First-principles data

When FeB-type titanium monosilicide (100) [Pnma] (film 13.1 angstroms in thickness) is calculated with DFT-PBEsol, the density of states within about 0.2 eV of the Fermi energy is 0.565 states/eV per atom.
When AgSnTeSe (11-20) [R3m] (film 4.2 angstroms in thickness) is calculated with WC (remark: doubtful: it includes the strain energy of another functional's geometry), the surface energy γ is 0.39 J/m².
We ran DFT-PBE on P_C in magnesium acetylide [I4/mmm] (1 out of 16) and found that its substitutional energy is 1.38 eV.
When NaScSTe [R3m] is calculated with DFT-PBEsol, the lowest zone-center optical phonon frequency (negative if imaginary) is 124.7 1/cm.
When ruthenium dioxide (001) [P4_2/mnm] (film 10.8 angstroms in thickness) is calculated with DFT-PBEsol, the E_vac − EF is 4.38 eV. In the lab, RuO2 (P42/mnm) shows a work function of 5 eV (approximate, electrode).
When V_C (q = 0) (next to 2 Mo, 3 Ta and 1 W) in Ta2WMoC4 [Amm2] (24-atom simulation cell, with respect to the elemental phases) is calculated with MACE-MPA-0 (machine-learned potential), the E_form is 1.36 eV.
We ran DFT-r2SCAN on In5P2AsSb2 (11-20) [R3m] (film 6.5 angstroms in thickness) and found that its E_vac − E_VBM is 5.11 eV.
We ran DFT-PBEsol on Nb2W5 (001) [C2/m] (film 5.2 angstroms in thickness) and found that its density of states within about 0.2 eV of the Fermi energy is 1.089 states/eV per atom.
When diamond cubic silicon (001) [Fd-3m] (21.7 Å layer with hydrogen surface passivation) is calculated with DFT-PBE, the E_vac − E_CBM is 3.95 eV.
When Ba4Zn2AsPBi2 [Cm] is calculated with DFT-PBEsol, the formation energy is -0.86 eV/atom.
When InAlO3 [Cm] is calculated with DFT-PBEsol, the formation energy is -2.30 eV/atom.
We ran DFT-r2SCAN on O_i (q = 0) in α-tin (32 atoms per supercell) and found that its max. displacement of host atoms is 0.443 Å.